First-principles data

| crystal | system | method | remark | result |
|---|---|---|---|---|
| an O vacancy with added 2 F near the interface of amorphous SiO2 on amorphous InGaZnO4 | 0.3 Å into the amorphous SiO2 from interface 1 | DFT-HSE06 | one site in one model | net spin moment (charge state +2) 0.00 μB |
| interstitial O near the interface of amorphous Al2O3 on amorphous InGa3Zn2O8 | 6.4 Å into the amorphous InGa3Zn2O8 from interface 2, bonded to 1 O at charge +2, bonded to 1 Ga + 2 In + 1 Zn at charge -2 | DFT-HSE06 | one site in one model | net spin moment (charge state +2) 2 μB; length of the O atom's shortest bond, to O (charge state +2) 1.198 Å; intrinsic atomic orbital (IAO) charge of the O atom (charge state +2) 0.08 e; largest Hirshfeld spin of one atom, on O (charge state +2) 0.99 μB |
| Se vacancy with added H near the interface of amorphous HfO2 on monolayer WSe2 | 1.6 Å into the monolayer WSe2 from interface 1 | HSE06+D3(BJ) | one site in one model | net spin moment (charge state -1) 0.00 μB; length of the H atom's shortest bond, to W (charge state -1) 1.785 Å; intrinsic atomic orbital (IAO) charge of the H atom (charge state -1) -0.19 e |
| one Br atom on substrate-free graphene with a hexagonal six-vacancy cluster and N_C substitutions at its 6 rim sites | where it lands | HSE06-D3(BJ) on r²SCAN+rVV10 geometries | - | net spin moment 1 μB |
| an O vacancy near the interface of orthorhombic Hf0.5Zr0.5O2(100) on amorphous SiO2 | 3.0 Å into the amorphous SiO2 from interface 1, at a site bonded to 2 Si | DFT-HSE06 | one site in one model | net spin moment (charge state +1) 1 μB; shortest distance across the vacancy, Si-Si (charge state +1) 3.70 Å; largest Hirshfeld spin of one atom, on Si (charge state +1) 0.67 μB |
| interstitial H near the GeO2/Ge(001) interface | 2.4 Å into the amorphous GeO2 from interface 1, bonded to 1 O at charge +1, bonded to 1 O at charge -1 | DFT-HSE06 | one site in one model; its depth differs with its charge | net spin moment (charge state +1) 0.00 μB; length of the H atom's shortest bond, to O (charge state +1) 1.006 Å; intrinsic atomic orbital (IAO) charge of the H atom (charge state +1) 0.40 e |
| regular C-C bond with added O near the interface of SiO2 on the polar faces of 4H-SiC (model 4) | 1.1 Å into the 4H-SiC from interface 1, the Si face, (0001), of 4H-SiC against SiO2 | DFT-HSE06 | one site in one model; the passivant doesn't stay bonded at the defect; the defect moves or rebonds away from this site | net spin moment (charge state +1) 1 μB; length of the O atom's shortest bond, to Si (charge state +1) 1.781 Å; intrinsic atomic orbital (IAO) charge of the O atom (charge state +1) -0.80 e; largest Hirshfeld spin of one atom, on C (charge state +1) 0.60 μB |
| a Ge dangling bond (backed by two Si and one Ge) near the interface of SiO2 on relaxed Si0.25Ge0.75(001) | 0.9 Å into the Si0.25Ge0.75 from interface 1 | DFT-HSE06 | one site in one model | net spin moment (charge state -1) 0.00 μB; length of the Ge atom's shortest bond, to Si (charge state -1) 2.449 Å; intrinsic atomic orbital (IAO) charge of the Ge atom (charge state -1) -0.31 e |